Task: estimate the r2SCAN+rVV10 result for hexagonal MoSe2(0001) covered by trigonal Tm2O2S(0001).
Answer: ideal work of separation 0.381 J/m², shortest film–substrate distance 3.16 Å and interface dipole 0.0417 eV

Task: estimate the r2SCAN+rVV10 result for tetragonal TiSb2(101) covered by cubic Cu(111).
Answer: ideal work of separation 2.15 J/m², shortest film–substrate distance 2.44 Å and Φ(Cu) − Φ(TiSb2) 0.609 eV

Task: estimate the r2SCAN+rVV10 result for cubic AlSb(100) covered by cubic Ti3AlN(100) (remark: this method failed a lab check: work of separation).
Answer: ideal work of separation 1.68 J/m²

Task: estimate the r2SCAN+rVV10 result for orthorhombic BaZnOS(010) covered by cubic Mo(100) (remark: this method failed a lab check: work of separation).
Answer: ideal work of separation 1.52 J/m²

Q: What does r2SCAN+rVV10 give for cubic TaIr3(111) covered by cubic ZrRh3(111)?
A: The ideal work of separation is 6.03 J/m², the shortest film–substrate distance is 2.69 Å and the Φ(ZrRh3) − Φ(TaIr3) is -0.889 eV.

Q: What does r2SCAN+rVV10 give for cubic BaF2(110) covered by cubic Au(111), fit 3 (remark: this method failed a lab check: work of separation)?
A: The ideal work of separation is 0.403 J/m².

Q: What does r2SCAN+rVV10 give for cubic BaS(100) covered by cubic Ar(100)?
A: The ideal work of separation is 0.149 J/m², the shortest film–substrate distance is 3.62 Å and the interface dipole is -0.0924 eV.

Task: estimate the r2SCAN+rVV10 result for hexagonal BaAgP(0001) covered by tetragonal La2O2Te(103).
Answer: ideal work of separation 0.390 J/m², shortest film–substrate distance 2.76 Å and interface dipole 0.340 eV

Q: What does r2SCAN+rVV10 give for tetragonal TeO2(101) covered by orthorhombic Ag3Sn(001) (remark: this method failed a lab check: work of separation)?
A: The ideal work of separation is 0.532 J/m².

Task: estimate the r2SCAN+rVV10 result for Im-3m Mo(110) on P-3m1 SrMg2Sb2(0001) (remark: this method failed a lab check: work of separation).
Answer: ideal work of separation 1.83 J/m²

Q: What does r2SCAN+rVV10 give for hexagonal MoTe2(0001) covered by cubic Na2Te(111)?
A: The ideal work of separation is 0.251 J/m², the shortest film–substrate distance is 3.22 Å and the interface dipole is -0.316 eV.

Task: estimate the r2SCAN+rVV10 result for orthorhombic Ca2GeO4(101) covered by tetragonal MgF2(110), fit 2.
Answer: ideal work of separation 0.941 J/m², shortest film–substrate distance 1.94 Å and interface dipole 1.54 eV

Q: What does r2SCAN+rVV10 give for orthorhombic InGaN2(100) [wurtzite (11-20)] covered by cubic ZnS(110)?
A: The ideal work of separation is 0.924 J/m², the shortest film–substrate distance is 1.96 Å and the interface dipole is 0.948 eV.

Q: What does r2SCAN+rVV10 give for orthorhombic BaTiO3(010) covered by cubic Mo3Ga(110) (remark: this method failed a lab check: work of separation)?
A: The ideal work of separation is 2.00 J/m².

Q: What does r2SCAN+rVV10 give for monoclinic BiVO4(010) covered by tetragonal CaMoO4(001)?
A: The ideal work of separation is 1.32 J/m², the shortest film–substrate distance is 2.46 Å and the interface dipole is -0.591 eV.

Q: What does r2SCAN+rVV10 give for orthorhombic Zn2PN3(100) covered by orthorhombic MgB7(011)?
A: The ideal work of separation is 2.04 J/m², the shortest film–substrate distance is 1.57 Å and the interface dipole is 0.975 eV.

Q: What does r2SCAN+rVV10 give for P-6m2 TaN(10-10) on R3m InGaZnO4(11-20) (remark: this method failed a lab check: work of separation)?
A: The ideal work of separation is 0.858 J/m².

Q: What does r2SCAN+rVV10 give for Fm-3m NiSi2(111) on P63/mmc CrSb(10-10)?
A: The ideal work of separation is 1.26 J/m², the shortest film–substrate distance is 2.26 Å and the Φ(NiSi2) − Φ(CrSb) is -0.302 eV.

Task: estimate the r2SCAN+rVV10 result for tetragonal ZnSnAs2(101) covered by cubic BaZrO3(110), fit 3.
Answer: ideal work of separation 0.747 J/m², shortest film–substrate distance 1.94 Å and interface dipole -0.843 eV

Task: estimate the r2SCAN+rVV10 result for orthorhombic Bi2TeO6(010) covered by cubic VIr3(100) (remark: this method failed a lab check: work of separation).
Answer: ideal work of separation 3.70 J/m²

Task: estimate the r2SCAN+rVV10 result for rhombohedral AgScO2(01-12) covered by tetragonal YB4(001) (remark: this method failed a lab check: work of separation).
Answer: ideal work of separation 2.63 J/m²

Q: What does r2SCAN+rVV10 give for cubic Au(110) covered by hexagonal MnSb(10-10)?
A: The ideal work of separation is 1.86 J/m², the shortest film–substrate distance is 2.69 Å and the Φ(MnSb) − Φ(Au) is -0.394 eV.

Q: What does r2SCAN+rVV10 give for Cmcm BaPd(010) on Cmcm BaPdS2(110) (remark: this method failed a lab check: work of separation)?
A: The ideal work of separation is 1.30 J/m².

Q: What does r2SCAN+rVV10 give for hexagonal LaCu2(0001) covered by orthorhombic ZrSi2(021), fit 2?
A: The ideal work of separation is 3.01 J/m², the shortest film–substrate distance is 2.23 Å and the Φ(ZrSi2) − Φ(LaCu2) is 0.584 eV.

Task: estimate the r2SCAN+rVV10 result for Cmcm ScGe(001) on Pm-3m TiRe(110).
Answer: ideal work of separation 3.35 J/m², shortest film–substrate distance 2.49 Å and Φ(ScGe) − Φ(TiRe) -1.03 eV

Task: estimate the r2SCAN+rVV10 result for cubic InP(110) covered by rhombohedral Ba3As2O8(0001).
Answer: ideal work of separation 0.313 J/m², shortest film–substrate distance 2.26 Å and interface dipole -2.01 eV

Task: estimate the r2SCAN+rVV10 result for rhombohedral Y2C(10-14) covered by TaN(10-10) (P-6m2).
Answer: ideal work of separation 2.01 J/m², shortest film–substrate distance 2.34 Å and Φ(TaN) − Φ(Y2C) 2.63 eV

Task: estimate the r2SCAN+rVV10 result for cubic Au(111) covered by cubic LaRu2(111), fit 2.
Answer: ideal work of separation 2.65 J/m², shortest film–substrate distance 2.75 Å and Φ(LaRu2) − Φ(Au) -2.46 eV

Task: estimate the r2SCAN+rVV10 result for cubic InP(110) covered by tetragonal K2PtCl4(201).
Answer: ideal work of separation 0.252 J/m², shortest film–substrate distance 2.74 Å and interface dipole -1.30 eV

Q: What does r2SCAN+rVV10 give for P4/mmm SrNb4O6(001) on Fm-3m ZrN(100)?
A: The ideal work of separation is 1.35 J/m², the shortest film–substrate distance is 2.37 Å and the Φ(SrNb4O6) − Φ(ZrN) is 0.698 eV.

Q: What does r2SCAN+rVV10 give for cubic Si(110) covered by rhombohedral TlBiS2(01-12), fit 2?
A: The ideal work of separation is 1.29 J/m², the shortest film–substrate distance is 2.16 Å and the interface dipole is -0.326 eV.

Q: What does r2SCAN+rVV10 give for cubic CsPbBr3(100) covered by cubic SrS(100)?
A: The ideal work of separation is 0.666 J/m², the shortest film–substrate distance is 2.88 Å and the interface dipole is -1.06 eV.